With optB88-vdW//rev-vdW-DF2, we obtain for Al(N(CH3)2)2Cl/CoAl(110) (Al/Co termination) (remark: the same calculation in rev-vdW-DF2 missed its lab check on binding energies) a ΔG_ads (harmonic approximation, 200 °C, 10 Pa) of -1.18 eV, a ΔG_ads (harmonic approximation, 300 °C, 10 Pa) of -0.86 eV and a ΔG_ads (harmonic approximation, 400 °C, 10 Pa) of -0.55 eV.
Calculations on Al_In + H near the interface of amorphous Al2O3 on amorphous In3GaZn2O8 (2.3 Å into the amorphous In3GaZn2O8 from interface 1) with HSE06 hybrid DFT (remark: one site in one model) yield a net magnetic moment (spin only) in charge state 0 of 1 μ_B and a peak single-atom spin from Hirshfeld population analysis, on In, in the 0 charge state of 0.27 μ_B.